DFT results

HSE run on CsIrO8P2 [#12] finished: theoretical bandgap energy = 1.47 eV